Within DFT-PBEsol, monoclinic Fe7Ga3 in #12 is found to have an enthalpy of formation of -0.1 eV atom⁻¹.